Simulation summary

Compound, Symmetry, Case, Theory, Remark, Result, measured
bct Sn, I4/mmm, "biaxial ε∥ = +2.4%, (110) plane", LAK, -, calculated band gap 0.00 eV, "unstrained Sn (α, Fd-3m): band gap 0.0 eV (0 K)"
Ag1 K1 O4 Sc2, C2/m, -, DFT-LDA, doubtful: it includes the strain energy of another functional's geometry, formation energy -2.76 eV per atom, -
MgSc4CdAl2, R-3m, -2% biaxial strain in the (10-10) plane, DFT-LDA, -, lattice constant a 4.814 Å; lattice constant c 23.04 Å; density 4.062 g/cm³; mean distance to the nearest neighbour 2.868 Å; shortest distance from Cd to its first shell of neighbours 2.859 Å; longest distance from Cd to its first shell of neighbours 2.928 Å, -
InAl3O6, Pm, -, MACE-MPA-0 (machine-learned potential), without LO-TO splitting, highest zone-center phonon 904 cm⁻¹, -
Ag1 Ir1 Ru2, C2/m, -, DFT (PBEsol), -, formation energy 0.39 eV per atom, -
Al2 As1 P1, R-3m, "biaxial ε∥ = +2%, (0001) plane", r2SCAN meta-GGA, -, density of states within about 0.2 eV of the Fermi level 0.347 states/eV per atom; mean Fermi velocity 6.452 10⁵ m/s, -
CdZnS2, R3m, -, DFT (PBE), -, volume 23.1 Å³ per atom, -
Fe2CoPd, P4/mmm, +4.5% shear strain between [100] and [001], r2SCAN meta-GGA, -, magnetic moment 2.08 μB per atom, -
Cd4TeS3, P-43m, +1.6% uniaxial strain along [111], DFT (PBE), -, calculated band gap 0.71 eV, -
Cd5S2Se2Te, R-3m, -, PET-OMat-S (machine-learned potential), -, volume 23.5 Å³ per atom, -
Cs4 Pd1 Pt1, R-3m, -, DFT (PBEsol), -, bulk modulus 12 GPa, -
InSe, -, sheet, r2SCAN meta-GGA, -, electron affinity 4.27 eV, -
Mo3 Ta1, P4/mmm, -, PET-MAD-S 1.6 (machine-learned potential), -, formation energy -0.12 eV per atom, -
H2 Na1 Rb1, P4/mmm, -, DFT (PBE), doubtful, hole mass (harmonic mean over directions) 0.905 m_e, -
TiVO4, P21/m, -3% uniaxial strain along [010], DFT (PBEsol), -, "largest spin moment on one atom 0.648 μB; energy relative to the unstrained cell 3.524 meV/atom; uniaxial stress, positive in tension -2.218 GPa", -
In1 S1 Sb1 Te2, -, "2D sheet, at the lattice parameters of BiSbSTe2", DFT (PBE), -, calculated band gap 0.55 eV, -